{"compound": "MgGeN2", "space_group": "R3m", "method": "DFT-PBE", "remark": "doubtful: it includes the strain energy of another functional's geometry", "E_form [eV atom⁻¹]": -0.33}
{"compound": "stibioclaudetite (SbAsO3)", "space_group": "P21/c", "method": "PBE+D3", "remark": "doubtful: it includes the strain energy of another functional's geometry", "E_form [eV atom⁻¹]": -1.31}
{"compound": "monoclinic GaAl5As2P4", "space_group": "Pm", "method": "DFT (LDA)", "remark": "doubtful: it includes the strain energy of another functional's geometry", "E_form [eV atom⁻¹]": -0.51}
{"compound": "orthorhombic SnSSe", "space_group": "Imma", "method": "LAK", "remark": "doubtful: it includes the strain energy of another functional's geometry", "E_form [eV atom⁻¹]": -0.42}
{"compound": "Sb2TaNbS8", "system": "sheet", "method": "PET-MAD-S 1.6 (machine-learned potential)", "E_form [eV atom⁻¹]": -0.72}
{"compound": "trigonal TaNbCN", "space_group": "P3m1", "method": "LAK", "remark": "doubtful: it includes the strain energy of another functional's geometry", "E_form [eV atom⁻¹]": -0.76}
{"compound": "monoclinic AlTaO4", "space_group": "C2/m", "method": "DFT (LDA)", "remark": "doubtful: it includes the strain energy of another functional's geometry", "E_form [eV atom⁻¹]": -3.35}
{"compound": "monoclinic OsFe3B4", "space_group": "Pm", "method": "DFT-PBE", "E_form [eV atom⁻¹]": -0.26}
{"compound": "B2 CoGa", "method": "MACE-MPA-0 (machine-learned potential)", "E_form [eV atom⁻¹]": -0.29, "observed": "formation enthalpy = -71 kJ/mol (B2)"}
{"compound": "Zr2SiGe3", "space_group": "Cm", "method": "DFT-PBE", "remark": "doubtful: it includes the strain energy of another functional's geometry", "E_form [eV atom⁻¹]": -0.61}
{"compound": "trigonal In3Al2GaN6", "space_group": "P31m", "method": "PET-OMat-S (machine-learned potential)", "E_form [eV atom⁻¹]": -0.45}
{"compound": "1T-TiSe2", "space_group": "P-3m1", "system": "sheet, 1 layer", "method": "MACE-MPA-0 (machine-learned potential)", "remark": "doubtful: it includes the strain energy of another functional's geometry", "E_form [eV atom⁻¹]": -1.11}